First-principles data

With r2SCAN meta-GGA, we obtain for hexagonal Pd₆SbSn₂ in P6̄2m an interband ε2 at 0.5 eV of 46, an interband ε2 at 0.75 eV of 50, an interband ε2 at 1 eV of 39, an interband ε2 at 1.25 eV of 28, an interband ε2 at 1.5 eV of 23 and an interband ε2 at 2 eV of 19. Calculations on orthorhombic Ag₃Au₂Zn₃ in Pmmm with r2SCAN meta-GGA yield an interband ε2 at 0.5 eV of 72, an interband ε2 at 0.75 eV of 30, an interband ε2 at 1 eV of 15, an interband ε2 at 1.25 eV of 8.1, an interband ε2 at 1.5 eV of 5.4 and an interband ε2 at 2 eV of 7.3. With r2SCAN meta-GGA, we obtain for Zr3Co2Zn3 in P-62m an interband ε2 at 3 eV of 15 and an interband ε2 at 5 eV of 7.0. With r2SCAN meta-GGA, we obtain for orthorhombic In₆La₅Y in Immm an interband ε2 at 0.5 eV of 24, an interband ε2 at 0.75 eV of 34, an interband ε2 at 1 eV of 50, an interband ε2 at 1.25 eV of 43, an interband ε2 at 1.5 eV of 33 and an interband ε2 at 2 eV of 22. Calculations on cubic AuBiNi in F4̄3m with r2SCAN meta-GGA yield an interband ε2 at 3 eV of 14 and an interband ε2 at 5 eV of 6.0. With r2SCAN meta-GGA, we obtain for tetragonal AlNi₄Zr₅ in P4/m an interband ε2 at 3 eV of 18 and an interband ε2 at 5 eV of 7.9. Calculations on monoclinic AgAsSe in P2₁ with r2SCAN meta-GGA yield an interband ε2 at 3 eV of 15 and an interband ε2 at 5 eV of 8.8. Calculations on rhombohedral Hf₂InP in R3̄m with r2SCAN meta-GGA yield an interband ε2 at 0.5 eV of 36, an interband ε2 at 0.75 eV of 40, an interband ε2 at 1 eV of 34, an interband ε2 at 1.25 eV of 30, an interband ε2 at 1.5 eV of 32 and an interband ε2 at 2 eV of 20.